Simulation summary

hydrogenated amorphous silicon carbonitride (SiCN:H) with 21% H (modelled as Si46N32C26H28), reaction Si-H + HBr → Si-Br + H2 of one molecule with one Si-H bond, at one 1.49 Å bond picked for a low transition state, with the attacked Si bonded to 1 H and 3 C, and the leaving H to 1 Si, with the molecule beside it, before it reacts
functional: r2SCAN+rVV10
remark: the glass is a bond-switching model
r(Si_attacked–H_leaving): 1.50 Å
Si–Br distance (attacked atom to the molecule's Br): 3.97 Å
Br(molecule)–H(transferred) distance: 1.49 Å
d(H_leaving–H_transferred): 1.16 Å